Simulation summary

We ran PET-OMAD-S (machine-learned potential) on LiAgZn2 (Fm-3m) and found that its cell volume per atom is 14.4 Å³/atom. We ran SCAN+rVV10 on trigonal Li5In4 (P-3m1) (remark: doubtful: it includes the strain energy of another functional's geometry) and found that its enthalpy of formation is -0.46 eV atom⁻¹. When WAuNi2 (I-4m2) is calculated with GGA-PBEsol, the near-Fermi-level density of states (DOS, window half-width ≈ 0.2 eV) is 0.793 states/eV per atom, the Fermi velocity averaged over the Fermi surface is 2.616 10⁵ m/s, the Voigt–Reuss–Hill shear modulus is 75.13 GPa, the Young's modulus (Voigt–Reuss–Hill average) is 205.4 GPa, the elastic modulus C11 is 304.5 GPa and the elastic modulus C12 is 257.6 GPa. When Ta4Pt (Fmmm) is calculated with HISS, the lowest optical phonon frequency at Γ (imaginary shown as negative) is 13.99 cm^-1. When YAuNi (Imma) is calculated with GGA-PBEsol, the enthalpy of formation is -0.54 eV atom⁻¹. When rhombohedral ordered Sn0.1Ge0.3Si0.6 (R3m) (+2.4% biaxial strain in the (0001) plane, other dimensions held) is calculated with r2SCAN meta-GGA (remark: without LO-TO splitting), the maximum zone-center phonon frequency (no LO-TO splitting) is 468 cm^-1. We ran SCAN+rVV10 on rhombohedral Ca2CoPt3 (R-3m) (remark: not the ground state) and found that its cell volume per atom is 17.3 Å³/atom. We ran r2SCAN meta-GGA on Pt4AsP6N (P1) and found that its highest phonon frequency at q = 0 for the cell used in the calculation is 690.6 cm^-1 and its formation energy referenced to the P21 phases of Pt2P3N and Pt2AsP3 is 40.96 meV/atom. We ran r2SCAN meta-GGA on tetragonal RhCu2Zn4 (I4/mmm) and found that its resistivity ρ at 300 K is 19.5 uOhm cm. When tetragonal RbMgAs (P4/nmm) is calculated with HSE06 hybrid DFT, the computed VBM–CBM gap is 1.80 eV. We ran MACE-MPA-0 (machine-learned potential) on rhombohedral SnPb3Se3Te (R3m) and found that its enthalpy of formation is -0.39 eV atom⁻¹. We ran optB88-vdW on rhombohedral ScNaSe2 (R3m) (on the lattice of ScAgSe2) and found that its computed lowest direct bandgap is 2.023 eV. When HfTeHBr (R3m) is calculated with HSE06+D3(BJ), the computed lowest direct bandgap is 2.482 eV and the directionally averaged hole effective mass (harmonic mean) is 0.586 m_0. We ran GGA-PBEsol on hexagonal Sr2Ag6AlGa3 (P-6m2) (remark: doubtful) and found that its near-Fermi-level density of states (DOS, window half-width ≈ 0.4 eV) is 0.432 states/eV per atom. When trigonal PbSi3 (P3m1) is calculated with TASK, the near-Fermi-level density of states (DOS, window half-width ≈ 0.2 eV) is 0.074 states/eV per atom. We ran r2SCAN meta-GGA on monoclinic Al2SSe2 (Cc) (+2% biaxial strain in the (010) plane, other dimensions held) and found that its mean NN distance is 2.290 angstrom, its distance from selenium to the closest atom in its first coordination shell is 2.436 angstrom and its first-shell Se bond distance (max.) is 2.458 angstrom.